Relaxed structures from a DFT study of these cases:
- bis(cyclopentadienyl)dimethylhafnium adsorbed on a full inhibitor layer of 3-hexyne (bound by hexyne → C6H9* + ½ H2; 3.2 per nm²) on bare Ru(0001)
- the reaction HfCp2Me2 → C12H15Hf* + H* (by C-H scission; HfCp2Me2 = bis(cyclopentadienyl)dimethylhafnium) at a full inhibitor layer of 3-hexyne (bound by hexyne → C6H9* + ½ H2; 3.2 per nm²) on bare Ru(0001)
- the reaction HfCp2Me2 → Hf(C5H5)Me2* + C5H5* (HfCp2Me2 = bis(cyclopentadienyl)dimethylhafnium) at a full inhibitor layer of 3-hexyne (bound by hexyne → C6H9* + ½ H2; 3.2 per nm²) on bare Ru(0001)
- bis(cyclopentadienyl)dimethylhafnium adsorbed on a full inhibitor layer of 3-hexyne (bound by hexyne → C6H9* + ½ H2; 3.2 per nm²), less one molecule per cell, on bare Ru(0001)
- the reaction HfCp2Me2 → C12H15Hf* + H* (by C-H scission; HfCp2Me2 = bis(cyclopentadienyl)dimethylhafnium) at a full inhibitor layer of 3-hexyne (bound by hexyne → C6H9* + ½ H2; 3.2 per nm²), less one molecule per cell, on bare Ru(0001)

They can include metastable forms and reference structures, such as a clean host or a free molecule. Learned potentials proposed many of the starting structures, and made any amorphous part.

A slab (C30H45Ru100), relaxed in r2SCAN+rVV10 with the first 50 atoms held:
175
Lattice="13.485 0 0 -6.7425 11.6784 0 0 0 25" pbc="T T F"
Ru 0 1.557 6
Ru 2.697 1.557 6
Ru 5.394 1.557 6
Ru 8.091 1.557 6
Ru 10.788 1.557 6
Ru -1.349 3.893 6
Ru 1.348 3.893 6
Ru 4.045 3.893 6
Ru 6.742 3.893 6
Ru 9.439 3.893 6
Ru -2.697 6.229 6
Ru 0 6.229 6
Ru 2.697 6.229 6
Ru 5.394 6.229 6
Ru 8.091 6.229 6
Ru -4.046 8.564 6
Ru -1.349 8.564 6
Ru 1.348 8.564 6
Ru 4.045 8.564 6
Ru 6.742 8.564 6
Ru -5.394 10.9 6
Ru -2.697 10.9 6
Ru 0 10.9 6
Ru 2.697 10.9 6
Ru 5.394 10.9 6
Ru 1.348 0.779 8.126
Ru 4.045 0.779 8.126
Ru 6.742 0.779 8.126
Ru 9.439 0.779 8.126
Ru 12.136 0.779 8.126
Ru 0 3.114 8.126
Ru 2.697 3.114 8.126
Ru 5.394 3.114 8.126
Ru 8.091 3.114 8.126
Ru 10.788 3.114 8.126
Ru -1.349 5.45 8.126
Ru 1.348 5.45 8.126
Ru 4.045 5.45 8.126
Ru 6.742 5.45 8.126
Ru 9.439 5.45 8.126
Ru -2.697 7.786 8.126
Ru 0 7.786 8.126
Ru 2.697 7.786 8.126
Ru 5.394 7.786 8.126
Ru 8.091 7.786 8.126
Ru -4.046 10.121 8.126
Ru -1.349 10.121 8.126
Ru 1.348 10.121 8.126
Ru 4.045 10.121 8.126
Ru 6.742 10.121 8.126
Ru -0.01 1.564 10.236
Ru 8.08 1.557 10.244
Ru 10.797 1.561 10.233
Ru -1.335 3.895 10.234
Ru 1.345 3.901 10.207
Ru 4.052 3.878 10.226
Ru 9.437 3.897 10.228
Ru -2.704 6.23 10.234
Ru 2.703 6.211 10.236
Ru 8.085 6.237 10.237
Ru -4.042 8.554 10.24
Ru -1.342 8.57 10.236
Ru 1.353 8.566 10.238
Ru 4.042 8.557 10.233
Ru -0.005 10.908 10.246
Ru 2.697 10.905 10.239
Ru 5.403 10.891 10.231
Ru 2.704 1.577 10.258
Ru 5.412 1.576 10.252
Ru 6.725 3.878 10.259
Ru -0.006 6.238 10.253
Ru 5.39 6.213 10.267
Ru 6.745 8.57 10.253
Ru -5.4 10.884 10.262
Ru -2.695 10.895 10.257
Ru 1.373 0.736 12.275
Ru 4.013 0.741 12.284
Ru 9.44 0.783 12.291
Ru 2.733 3.082 12.321
Ru 8.097 3.13 12.327
Ru 10.798 3.119 12.3
Ru 1.311 5.44 12.27
Ru 9.445 5.441 12.329
Ru -1.308 5.455 12.296
Ru 6.771 5.5 12.292
Ru 0.014 7.775 12.341
Ru 5.439 7.773 12.285
Ru -1.378 10.115 12.283
Ru 1.305 10.143 12.344
Ru 6.743 10.136 12.29
Ru -4.019 10.163 12.289
Ru 6.77 0.73 12.403
Ru 12.102 0.759 12.365
Ru 0.076 3.11 12.389
Ru 4.042 5.519 12.384
Ru 2.672 7.729 12.358
Ru -2.641 7.751 12.37
Ru 8.068 7.829 12.421
Ru 4.054 10.133 12.361
Ru 5.454 3.136 12.738
C 2.672 9.203 13.806
C 1.357 8.68 13.905
C -1.007 1.985 13.952
C 11.105 2.004 13.971
C 4.219 4.226 14.033
C -3.175 6.246 14
C -3.876 7.438 13.975
C 6.541 2.059 14.128
C 3.642 2.967 14.112
C 7.244 3.252 14.163
H 0.979 1.594 14.477
C 0.219 2.385 14.493
C 3.703 9.907 14.499
H 5.436 0.324 14.619
C 4.254 5.525 14.584
C 8.646 8.267 14.575
H -4.585 9.333 14.589
C 6.415 0.786 14.677
H 5.119 8.294 14.748
H 9.456 0.946 14.799
H 5.226 5.975 14.769
H -1.358 8.195 14.937
H -1.335 5.873 15.016
H 3.378 10.826 14.977
C 10.215 1.671 15.121
H -2.482 4.559 15.074
H 8.232 4.893 15.064
H -0.856 9.864 15.076
H 3.883 1.126 15.162
C -2.403 5.647 15.153
H 2.19 5.658 15.161
C 3.485 2.127 15.347
H 9.633 2.571 15.33
C 7.426 4.201 15.323
C 0.768 8.435 15.29
C 4.797 9.212 15.256
H 5.667 9.869 15.324
H 6.521 4.811 15.394
H 2.422 1.954 15.514
C 3.166 6.016 15.496
H 3.135 7.104 15.5
H 0.849 7.367 15.511
C -0.682 8.861 15.473
H 1.138 11.079 15.484
H 1.283 3.88 15.617
H 7.408 6.843 15.631
C 0.346 3.326 15.663
H -0.47 4.044 15.675
C 7.279 0.257 15.795
C 7.834 7.837 15.769
H 7.022 8.533 15.954
H 1.403 8.95 16.024
H 11.616 0.361 16.136
H 7.948 1.02 16.179
H 4.492 8.94 16.277
C 10.939 1.185 16.37
H 5.1 3.088 16.421
H 3.327 5.683 16.53
C -2.84 6.105 16.54
H -0.948 8.859 16.534
C 4.093 2.723 16.61
H 0.333 2.773 16.611
H -2.778 7.189 16.637
H -0.098 11.601 16.622
C 7.678 3.619 16.719
H 9.617 5.804 16.745
H 8.456 7.818 16.669
H 11.535 1.992 16.801
H 8.684 3.216 16.833
H 6.973 2.828 16.97
H 3.497 3.562 16.97
H 10.23 0.844 17.129
H -2.197 5.657 17.303
H 4.14 1.978 17.407
H 7.561 4.413 17.461

A slab (C36H52HfRu100), relaxed in r2SCAN+rVV10 with the first 50 atoms held:
189
Lattice="13.485 0 0 -6.7425 11.6784 0 0 0 30" pbc="T T F"
Ru 0 1.557 6
Ru 2.697 1.557 6
Ru 5.394 1.557 6
Ru 8.091 1.557 6
Ru 10.788 1.557 6
Ru -1.349 3.893 6
Ru 1.348 3.893 6
Ru 4.045 3.893 6
Ru 6.742 3.893 6
Ru 9.439 3.893 6
Ru -2.697 6.229 6
Ru 0 6.229 6
Ru 2.697 6.229 6
Ru 5.394 6.229 6
Ru 8.091 6.229 6
Ru -4.046 8.564 6
Ru -1.349 8.564 6
Ru 1.348 8.564 6
Ru 4.045 8.564 6
Ru 6.742 8.564 6
Ru -5.394 10.9 6
Ru -2.697 10.9 6
Ru 0 10.9 6
Ru 2.697 10.9 6
Ru 5.394 10.9 6
Ru 1.348 0.779 8.126
Ru 4.045 0.779 8.126
Ru 6.742 0.779 8.126
Ru 9.439 0.779 8.126
Ru 12.136 0.779 8.126
Ru 0 3.114 8.126
Ru 2.697 3.114 8.126
Ru 5.394 3.114 8.126
Ru 8.091 3.114 8.126
Ru 10.788 3.114 8.126
Ru -1.349 5.45 8.126
Ru 1.348 5.45 8.126
Ru 4.045 5.45 8.126
Ru 6.742 5.45 8.126
Ru 9.439 5.45 8.126
Ru -2.697 7.786 8.126
Ru 0 7.786 8.126
Ru 2.697 7.786 8.126
Ru 5.394 7.786 8.126
Ru 8.091 7.786 8.126
Ru -4.046 10.121 8.126
Ru -1.349 10.121 8.126
Ru 1.348 10.121 8.126
Ru 4.045 10.121 8.126
Ru 6.742 10.121 8.126
Ru 10.788 1.556 10.231
Ru -1.356 3.892 10.238
Ru 1.342 3.898 10.234
Ru 4.044 3.879 10.222
Ru 6.749 3.899 10.239
Ru 9.437 3.905 10.23
Ru 2.708 6.208 10.237
Ru -4.047 8.559 10.214
Ru -1.334 8.577 10.247
Ru 1.353 8.565 10.233
Ru 4.033 8.559 10.24
Ru 6.733 8.568 10.247
Ru -2.703 10.894 10.234
Ru -0.002 10.915 10.246
Ru 5.389 10.895 10.243
Ru -0.013 1.549 10.251
Ru 2.689 1.56 10.254
Ru 5.391 1.56 10.263
Ru 8.099 1.564 10.252
Ru -2.692 6.238 10.259
Ru -0.001 6.243 10.255
Ru 5.381 6.222 10.252
Ru 8.101 6.239 10.262
Ru -5.383 10.89 10.254
Ru 2.697 10.916 10.255
Ru 1.354 0.749 12.292
Ru 6.808 0.773 12.3
Ru 8.06 3.145 12.289
Ru 10.736 3.201 12.342
Ru -1.314 5.465 12.294
Ru 1.323 5.452 12.273
Ru 6.755 5.451 12.29
Ru 2.674 7.714 12.347
Ru 5.421 7.766 12.293
Ru 6.719 10.14 12.285
Ru -1.34 10.181 12.283
Ru 12.141 0.73 12.388
Ru 4.056 0.83 12.363
Ru 9.433 0.822 12.369
Ru 0.012 3.137 12.383
Ru 2.618 3.071 12.357
Ru 5.499 3.065 12.37
Ru 4.053 5.453 12.374
Ru 9.448 5.503 12.374
Ru -2.609 7.758 12.362
Ru -0.017 7.794 12.363
Ru 8 7.761 12.363
Ru -4.029 10.141 12.362
Ru 4.071 10.09 12.401
Ru 1.304 10.179 12.362
C 12.14 2.262 13.816
C 4.078 3.77 13.753
C -4.078 8.472 13.756
C 2.644 9.234 13.802
C 10.83 1.73 13.871
C 4.034 2.349 13.888
C -4.018 7.05 13.896
C 1.36 8.641 13.857
C -0.349 2.983 14.543
C 4.08 4.995 14.504
C -4.024 9.712 14.489
C 3.753 9.725 14.55
H 4.838 7.856 14.74
H 7.336 9.975 14.728
H -1.44 4.834 14.786
H 1.958 5.158 14.816
H 5.042 5.261 14.948
H 0.45 2.385 14.983
H -3.064 9.913 14.969
H 9.33 0.788 15.107
H -0.139 7.667 15.072
H -0.609 10.139 15.115
H 3.583 10.668 15.058
H 3.776 0.666 15.19
C 10.173 1.481 15.221
C 0.672 8.395 15.193
C -5.216 10.241 15.244
C 4.04 1.726 15.271
C -0.747 4.193 15.349
C 2.892 5.376 15.345
H 9.854 5.433 15.267
H 7.418 5.776 15.345
C 9.467 6.456 15.292
C 4.637 8.773 15.314
H -5.185 11.333 15.313
H 6.17 1.371 15.378
H 9.719 2.43 15.535
H 0.118 4.796 15.623
H 2.907 6.442 15.573
H 5.594 9.233 15.561
C 0.121 9.684 15.794
H 11.788 0.189 15.861
H 3.251 2.204 15.866
C 8.07 6.454 15.906
H -3.326 7.046 15.909
H 7.62 7.448 15.859
H 1.4 7.943 15.877
H 0.918 10.416 15.949
C 5.392 1.872 15.961
H 5.672 2.924 16.051
C 11.153 0.974 16.279
H -1.258 3.905 16.279
H 2.876 4.825 16.296
H 4.165 8.468 16.26
H -5.276 9.846 16.268
H 11.814 1.768 16.626
H -0.367 9.487 16.752
H 8.1 6.122 16.948
H 5.368 1.43 16.961
H 10.621 0.568 17.143
H -2.981 11.176 17.091
H 1.273 0.773 17.207
H -3.8 8.66 17.527
H 6.036 10.718 17.53
H 7.221 8.356 17.987
C -2.948 10.652 18.033
C 1.483 0.969 18.264
H 2.374 1.606 18.302
C -3.398 9.334 18.267
C 6.252 10.292 18.497
H 0.639 1.55 18.651
C 6.893 9.059 18.738
C -2.493 11.181 19.26
H 4.613 0.507 19.42
Hf -4.984 10.81 19.523
C -3.214 9.047 19.644
C 5.979 10.894 19.746
H 12.269 0.184 19.896
H -3.447 8.113 20.132
C 7.021 8.899 20.141
C -2.65 10.19 20.254
H 7.457 8.051 20.646
C 6.446 10.031 20.761
H -2.407 10.298 21.299
H 2.777 0.928 21.44
C 1.925 0.24 21.465
H 1.022 0.836 21.636
H 6.394 10.217 21.822
H -4.686 11.284 22.349

A slab (C36H52HfRu100), relaxed in r2SCAN+rVV10 with the first 50 atoms held:
189
Lattice="13.485 0 0 -6.7425 11.6784 0 0 0 30" pbc="T T F"
Ru 0 1.557 6
Ru 2.697 1.557 6
Ru 5.394 1.557 6
Ru 8.091 1.557 6
Ru 10.788 1.557 6
Ru -1.349 3.893 6
Ru 1.348 3.893 6
Ru 4.045 3.893 6
Ru 6.742 3.893 6
Ru 9.439 3.893 6
Ru -2.697 6.229 6
Ru 0 6.229 6
Ru 2.697 6.229 6
Ru 5.394 6.229 6
Ru 8.091 6.229 6
Ru -4.046 8.564 6
Ru -1.349 8.564 6
Ru 1.348 8.564 6
Ru 4.045 8.564 6
Ru 6.742 8.564 6
Ru -5.394 10.9 6
Ru -2.697 10.9 6
Ru 0 10.9 6
Ru 2.697 10.9 6
Ru 5.394 10.9 6
Ru 1.348 0.779 8.126
Ru 4.045 0.779 8.126
Ru 6.742 0.779 8.126
Ru 9.439 0.779 8.126
Ru 12.136 0.779 8.126
Ru 0 3.114 8.126
Ru 2.697 3.114 8.126
Ru 5.394 3.114 8.126
Ru 8.091 3.114 8.126
Ru 10.788 3.114 8.126
Ru -1.349 5.45 8.126
Ru 1.348 5.45 8.126
Ru 4.045 5.45 8.126
Ru 6.742 5.45 8.126
Ru 9.439 5.45 8.126
Ru -2.697 7.786 8.126
Ru 0 7.786 8.126
Ru 2.697 7.786 8.126
Ru 5.394 7.786 8.126
Ru 8.091 7.786 8.126
Ru -4.046 10.121 8.126
Ru -1.349 10.121 8.126
Ru 1.348 10.121 8.126
Ru 4.045 10.121 8.126
Ru 6.742 10.121 8.126
Ru 10.789 1.555 10.23
Ru -1.354 3.891 10.24
Ru 1.343 3.896 10.236
Ru 4.044 3.88 10.222
Ru 6.75 3.899 10.237
Ru 9.437 3.905 10.23
Ru 2.709 6.208 10.24
Ru -4.046 8.56 10.215
Ru 1.353 8.564 10.233
Ru 4.033 8.559 10.241
Ru 6.734 8.568 10.246
Ru -2.704 10.894 10.236
Ru -0.002 10.915 10.246
Ru 5.389 10.895 10.244
Ru -0.012 1.548 10.253
Ru 2.689 1.56 10.255
Ru 5.393 1.56 10.261
Ru 8.099 1.563 10.253
Ru -2.692 6.238 10.259
Ru -0.001 6.242 10.256
Ru 5.382 6.222 10.253
Ru 8.101 6.239 10.262
Ru -1.334 8.576 10.25
Ru -5.382 10.89 10.255
Ru 2.697 10.915 10.255
Ru 1.355 0.749 12.295
Ru 6.807 0.774 12.3
Ru 8.061 3.145 12.289
Ru 10.738 3.198 12.341
Ru -1.314 5.466 12.296
Ru 1.324 5.45 12.275
Ru 6.757 5.45 12.29
Ru 2.674 7.716 12.349
Ru 5.423 7.766 12.294
Ru 6.719 10.14 12.287
Ru -1.34 10.18 12.284
Ru 12.142 0.731 12.389
Ru 4.056 0.831 12.362
Ru 9.433 0.821 12.37
Ru 0.013 3.137 12.387
Ru 2.62 3.069 12.361
Ru 5.497 3.069 12.363
Ru 4.051 5.454 12.379
Ru 9.446 5.504 12.373
Ru -2.608 7.757 12.366
Ru -0.016 7.793 12.366
Ru 8.005 7.762 12.358
Ru -4.03 10.142 12.365
Ru 4.071 10.089 12.401
Ru 1.305 10.18 12.363
C 12.138 2.264 13.819
C 4.08 3.769 13.756
C -4.063 8.468 13.755
C 2.642 9.243 13.803
C 10.829 1.728 13.872
C 4.054 2.349 13.887
C -4.039 7.046 13.9
C 1.361 8.642 13.862
C -0.359 2.993 14.547
C 4.071 4.991 14.512
C -4.016 9.706 14.492
C 3.753 9.728 14.551
H -1.479 4.828 14.775
H 1.948 5.107 14.82
H 4.807 7.844 14.753
H 7.345 9.939 14.752
H 0.44 2.403 14.998
H 5.027 5.263 14.96
H -3.054 9.916 14.965
H 9.33 0.783 15.107
H -0.113 7.658 15.098
H -0.64 10.119 15.099
H 3.594 10.675 15.052
H 3.846 0.653 15.179
C 10.169 1.482 15.221
H 7.375 5.73 15.234
C 0.681 8.406 15.204
H 6.243 1.382 15.274
C 4.107 1.713 15.263
C -0.771 4.207 15.343
H 9.829 5.446 15.29
C 9.407 6.454 15.297
C 4.624 8.768 15.321
C -5.207 10.212 15.264
H -5.189 11.303 15.344
C 2.875 5.344 15.354
H 9.709 2.429 15.53
H 0.085 4.828 15.607
H 2.865 6.409 15.589
H 5.59 9.214 15.561
C 7.985 6.401 15.848
H 7.513 7.387 15.82
C 0.104 9.693 15.783
H 11.786 0.197 15.873
C 5.484 1.858 15.903
H 3.337 2.18 15.892
H -3.437 7.068 15.946
H 1.421 7.985 15.895
H 0.884 10.447 15.919
H 5.756 2.911 16.008
C 11.148 0.984 16.284
H -1.273 3.921 16.279
H 2.868 4.786 16.301
H 4.151 8.48 16.271
H -5.25 9.803 16.283
H 11.809 1.782 16.625
H -0.375 9.506 16.747
H 5.508 1.389 16.89
H 7.977 6.03 16.877
H 1.249 0.851 17.121
H -3.02 11.274 17.05
H 10.616 0.585 17.151
H 6.054 10.699 17.501
H -3.71 8.76 17.673
C -2.961 10.825 18.029
H 7.333 8.414 18.084
C 1.407 1.094 18.177
H 2.257 1.784 18.223
C -3.345 9.507 18.362
H 0.516 1.639 18.509
C 6.278 10.331 18.49
C 6.97 9.139 18.796
C -2.527 11.465 19.211
H 4.532 0.815 19.294
Hf -4.996 10.997 19.512
C 5.965 10.979 19.706
H 12.211 0.255 19.803
C -3.144 9.333 19.755
C 7.087 9.054 20.207
H -3.333 8.43 20.315
C -2.632 10.543 20.275
H 7.555 8.252 20.758
C 6.455 10.188 20.766
H -2.391 10.739 21.308
C 1.852 0.505 21.41
H 2.676 1.225 21.362
H 0.925 1.069 21.555
H 6.385 10.422 21.816
H -4.738 11.588 22.318

A slab (C36H52HfRu100), relaxed in r2SCAN+rVV10 with the first 50 atoms held:
189
Lattice="13.485 0 0 -6.7425 11.6784 0 0 0 30" pbc="T T F"
Ru 0 1.557 6
Ru 2.697 1.557 6
Ru 5.394 1.557 6
Ru 8.091 1.557 6
Ru 10.788 1.557 6
Ru -1.349 3.893 6
Ru 1.348 3.893 6
Ru 4.045 3.893 6
Ru 6.742 3.893 6
Ru 9.439 3.893 6
Ru -2.697 6.229 6
Ru 0 6.229 6
Ru 2.697 6.229 6
Ru 5.394 6.229 6
Ru 8.091 6.229 6
Ru -4.046 8.564 6
Ru -1.349 8.564 6
Ru 1.348 8.564 6
Ru 4.045 8.564 6
Ru 6.742 8.564 6
Ru -5.394 10.9 6
Ru -2.697 10.9 6
Ru 0 10.9 6
Ru 2.697 10.9 6
Ru 5.394 10.9 6
Ru 1.348 0.779 8.126
Ru 4.045 0.779 8.126
Ru 6.742 0.779 8.126
Ru 9.439 0.779 8.126
Ru 12.136 0.779 8.126
Ru 0 3.114 8.126
Ru 2.697 3.114 8.126
Ru 5.394 3.114 8.126
Ru 8.091 3.114 8.126
Ru 10.788 3.114 8.126
Ru -1.349 5.45 8.126
Ru 1.348 5.45 8.126
Ru 4.045 5.45 8.126
Ru 6.742 5.45 8.126
Ru 9.439 5.45 8.126
Ru -2.697 7.786 8.126
Ru 0 7.786 8.126
Ru 2.697 7.786 8.126
Ru 5.394 7.786 8.126
Ru 8.091 7.786 8.126
Ru -4.046 10.121 8.126
Ru -1.349 10.121 8.126
Ru 1.348 10.121 8.126
Ru 4.045 10.121 8.126
Ru 6.742 10.121 8.126
Ru 10.789 1.558 10.229
Ru -1.356 3.891 10.242
Ru 1.342 3.896 10.242
Ru 4.044 3.88 10.222
Ru 6.751 3.901 10.237
Ru 9.44 3.903 10.231
Ru 2.708 6.209 10.242
Ru -4.046 8.56 10.216
Ru 1.355 8.565 10.234
Ru 4.033 8.558 10.238
Ru 6.736 8.569 10.245
Ru -2.705 10.893 10.235
Ru -0.001 10.915 10.247
Ru 5.391 10.891 10.231
Ru -0.015 1.55 10.257
Ru 2.689 1.559 10.257
Ru 5.391 1.559 10.261
Ru 8.096 1.565 10.252
Ru -2.692 6.236 10.256
Ru -0.001 6.243 10.256
Ru 5.382 6.221 10.253
Ru 8.101 6.24 10.263
Ru -1.333 8.577 10.25
Ru -5.384 10.892 10.254
Ru 2.697 10.916 10.251
Ru 1.355 0.744 12.297
Ru 6.8 0.773 12.299
Ru 8.06 3.147 12.287
Ru 10.737 3.214 12.346
Ru -1.314 5.46 12.296
Ru 1.316 5.452 12.278
Ru 6.756 5.454 12.291
Ru 5.423 7.766 12.291
Ru 6.721 10.142 12.284
Ru -1.339 10.183 12.283
Ru 12.135 0.73 12.386
Ru 4.055 0.834 12.367
Ru 9.419 0.815 12.359
Ru 0.003 3.133 12.39
Ru 2.615 3.067 12.364
Ru 5.493 3.069 12.358
Ru 4.053 5.454 12.379
Ru 9.449 5.51 12.376
Ru 2.676 7.719 12.35
Ru -2.598 7.752 12.361
Ru -0.013 7.795 12.365
Ru 8.006 7.767 12.36
Ru -4.029 10.144 12.369
Ru 4.079 10.089 12.392
Ru 1.308 10.178 12.364
C 4.067 3.764 13.749
C -4.035 8.467 13.745
C 2.664 9.261 13.809
C 10.795 1.751 13.858
C 12.144 2.171 13.852
C 4.071 2.34 13.896
C -4.035 7.044 13.9
C 1.388 8.653 13.867
C 4.08 4.983 14.51
C -3.956 9.694 14.493
C 3.801 9.725 14.539
C -0.328 2.875 14.558
H 4.807 7.806 14.699
H 1.959 5.188 14.809
H 7.422 9.943 14.832
H 9.223 0.716 14.921
H 0.512 2.27 14.892
H -2.98 9.894 14.939
H 8.702 3.163 15.045
H -1.459 4.648 15.023
H 5.043 5.233 14.96
C 10.02 1.446 15.131
H -0.122 7.691 15.078
H -0.549 10.173 15.134
H 3.691 10.675 15.053
H 6.244 1.174 15.186
H 7.469 5.553 15.184
C 0.7 8.406 15.201
H 3.777 0.729 15.298
C 4.161 1.754 15.295
H 9.946 5.525 15.334
C 9.418 6.48 15.308
C 4.672 8.737 15.273
C -5.112 10.179 15.325
C 2.894 5.364 15.353
C -0.678 4.022 15.469
H 5.661 9.154 15.466
H -5.072 11.263 15.454
H 2.931 6.421 15.619
H 0.188 4.653 15.668
H 10.706 0.977 15.846
C 5.589 1.769 15.832
C 9.379 2.679 15.758
C 7.991 6.284 15.813
H 7.426 7.219 15.768
C 0.172 9.701 15.81
H 5.987 2.787 15.853
H 1.423 7.938 15.88
H 3.515 2.346 15.957
H -3.525 7.172 15.967
H 0.982 10.418 15.969
H 10.135 3.407 16.053
H 4.228 8.454 16.239
H 2.853 4.781 16.285
H -5.118 9.721 16.324
H -1.041 3.648 16.435
H 6.211 11.595 16.501
H 8.803 2.396 16.642
H 1.676 1.42 16.768
H 5.622 1.354 16.843
H 7.989 5.92 16.844
H -0.318 9.509 16.767
C -0.346 0.642 17.28
C 0.807 1.451 17.404
H 6.296 9.247 17.638
H -3.595 11.182 17.765
C 12.258 0.98 18.34
H 11.285 0.548 18.519
C 0.645 2.275 18.537
H -4.689 8.787 18.504
C 6.647 9.353 18.652
H 3.355 0.909 18.803
C -3.786 11.566 18.774
H 1.373 2.974 18.922
C -0.612 1.988 19.115
C 7.958 9.094 19.111
Hf -5.953 11.568 19.369
H -3.193 10.956 19.465
C 5.868 9.755 19.768
H 4.819 10.008 19.752
H -1.016 2.441 20.007
C 7.992 9.344 20.5
C 6.701 9.743 20.908
H -4.622 9.277 21.134
H 1.549 1.812 21.286
C 1.077 0.829 21.384
H 0.151 0.98 21.949
H 6.412 10.021 21.91
H 1.727 0.206 22.007

A slab (C36H52HfRu100), relaxed in r2SCAN+rVV10 with the first 50 atoms held:
189
Lattice="13.485 0 0 -6.7425 11.6784 0 0 0 30" pbc="T T F"
Ru 0 1.557 6
Ru 2.697 1.557 6
Ru 5.394 1.557 6
Ru 8.091 1.557 6
Ru 10.788 1.557 6
Ru -1.349 3.893 6
Ru 1.348 3.893 6
Ru 4.045 3.893 6
Ru 6.742 3.893 6
Ru 9.439 3.893 6
Ru -2.697 6.229 6
Ru 0 6.229 6
Ru 2.697 6.229 6
Ru 5.394 6.229 6
Ru 8.091 6.229 6
Ru -4.046 8.564 6
Ru -1.349 8.564 6
Ru 1.348 8.564 6
Ru 4.045 8.564 6
Ru 6.742 8.564 6
Ru -5.394 10.9 6
Ru -2.697 10.9 6
Ru 0 10.9 6
Ru 2.697 10.9 6
Ru 5.394 10.9 6
Ru 1.348 0.779 8.126
Ru 4.045 0.779 8.126
Ru 6.742 0.779 8.126
Ru 9.439 0.779 8.126
Ru 12.136 0.779 8.126
Ru 0 3.114 8.126
Ru 2.697 3.114 8.126
Ru 5.394 3.114 8.126
Ru 8.091 3.114 8.126
Ru 10.788 3.114 8.126
Ru -1.349 5.45 8.126
Ru 1.348 5.45 8.126
Ru 4.045 5.45 8.126
Ru 6.742 5.45 8.126
Ru 9.439 5.45 8.126
Ru -2.697 7.786 8.126
Ru 0 7.786 8.126
Ru 2.697 7.786 8.126
Ru 5.394 7.786 8.126
Ru 8.091 7.786 8.126
Ru -4.046 10.121 8.126
Ru -1.349 10.121 8.126
Ru 1.348 10.121 8.126
Ru 4.045 10.121 8.126
Ru 6.742 10.121 8.126
Ru 2.689 1.547 10.239
Ru -0.011 1.553 10.238
Ru 8.101 1.565 10.246
Ru 10.788 1.551 10.22
Ru -1.357 3.89 10.236
Ru 1.324 3.905 10.21
Ru 4.055 3.876 10.222
Ru 9.446 3.898 10.239
Ru 2.709 6.209 10.229
Ru -4.05 8.565 10.212
Ru -1.327 8.585 10.239
Ru 1.35 8.564 10.229
Ru 4.032 8.559 10.238
Ru 6.736 8.567 10.248
Ru -2.699 10.899 10.235
Ru 5.393 10.889 10.234
Ru 5.381 1.579 10.289
Ru 6.745 3.878 10.277
Ru -2.692 6.241 10.252
Ru -0.005 6.248 10.256
Ru 5.385 6.215 10.258
Ru 8.094 6.228 10.257
Ru -5.384 10.889 10.253
Ru -0.001 10.917 10.25
Ru 2.7 10.911 10.256
Ru 1.343 0.744 12.281
Ru 6.809 0.741 12.292
Ru 2.608 3.072 12.283
Ru -1.314 5.478 12.289
Ru 1.319 5.45 12.266
Ru 6.72 5.473 12.314
Ru 2.665 7.713 12.335
Ru -2.603 7.774 12.342
Ru 5.418 7.775 12.288
Ru 6.717 10.135 12.283
Ru -1.338 10.182 12.283
Ru 12.151 0.726 12.368
Ru 4.019 0.826 12.376
Ru 9.438 0.806 12.355
Ru 0.006 3.148 12.381
Ru 8.054 3.126 12.397
Ru 10.769 3.155 12.365
Ru 4.01 5.449 12.353
Ru 9.482 5.574 12.363
Ru -0.016 7.804 12.366
Ru 7.993 7.752 12.352
Ru 4.082 10.087 12.397
Ru -4.04 10.158 12.368
Ru 1.309 10.178 12.365
Ru 5.488 3.059 12.554
H 9.468 3.978 13.328
C -4.099 8.481 13.726
C -1.254 2.199 13.822
C 3.937 3.742 13.772
C 2.665 9.218 13.77
C 10.914 1.682 13.862
C 3.718 2.33 13.932
C -3.961 7.071 13.912
C 1.364 8.647 13.87
C 7.198 3.449 14.267
C 3.776 5.002 14.45
H 1.62 5.052 14.549
C -4.126 9.701 14.484
C 3.776 9.666 14.541
C -0.312 2.974 14.557
H 7.592 5.637 14.589
H 4.912 7.812 14.658
H 7.223 9.809 14.726
C 7.126 4.724 14.94
H 4.659 5.389 14.942
H 6.461 1.472 14.981
H 0.541 2.443 14.972
H -1.734 4.532 14.952
H -0.976 9.678 15.007
H -3.194 9.93 14.99
H -2.318 11.645 15.047
H 9.447 0.665 15.057
H 2.253 1.401 15.106
C 6.534 2.539 15.145
H 3.623 10.592 15.081
C 10.285 1.359 15.201
C 2.495 5.317 15.166
C 3.27 1.77 15.276
C -3.795 6.581 15.339
H -1.68 6.946 15.309
H 0.242 7.538 15.346
C 0.797 8.475 15.273
C 4.615 8.663 15.293
C -5.351 10.073 15.278
C -0.827 4.114 15.399
H 9.694 5.491 15.355
H 2.436 6.379 15.4
H -0.103 4.922 15.504
H -5.392 11.146 15.482
H 9.829 2.281 15.582
H 0.425 10.593 15.551
H 12.012 0.139 15.676
H 5.521 9.12 15.691
C -0.102 9.642 15.667
C 4.085 0.618 15.854
H 8.816 6.898 15.924
H 3.184 2.584 16.005
C -2.523 7.114 15.982
H 1.632 8.41 15.981
C 6.388 4.62 16.121
H 2.388 4.751 16.103
H 4.056 8.237 16.139
C 11.31 0.799 16.192
H -2.591 8.185 16.17
H -5.385 9.544 16.243
C 5.993 3.246 16.258
H 4.968 0.961 16.381
H -1.076 3.775 16.413
H 3.483 0.03 16.551
H 11.892 1.602 16.648
H 6.055 5.443 16.739
H -0.443 9.542 16.701
H 5.208 2.894 16.919
H -2.324 6.605 16.928
H 10.833 0.225 16.988
H 8.492 0.312 16.99
H 10.297 4.001 16.964
H 9.337 5.309 17.645
C 9.609 4.253 17.775
C 8.238 0.792 17.922
Hf 7.673 3.21 17.866
H 6.033 0.499 18.027
C 6.934 0.897 18.466
H 10.201 1.516 18.69
H 10.169 4.173 18.712
C 9.137 1.412 18.823
H 6.876 5.607 18.974
H 5.589 4.435 19.254
C 6.678 4.577 19.295
C 7.028 1.599 19.688
C 8.387 1.916 19.905
H 6.205 1.864 20.333
H 6.972 4.492 20.343
H 8.778 2.485 20.736
